Calculated properties

r2SCAN+rVV10, from the elastic constants gives Hg4CdSe4S (I-4m2, #119) a polycrystalline P-wave velocity V_P of 3.09 km/s, a polycrystalline transverse sound velocity of 1.31 km/s and a Θ_D (elastic) of 142 K.
r2SCAN+rVV10, from the elastic constants predicts that Ba2Sc2O5 (Pbam) has a polycrystalline P-wave velocity V_P of 5.90 km/s, a polycrystalline transverse sound velocity of 3.22 km/s and a Θ_D (elastic) of 428 K.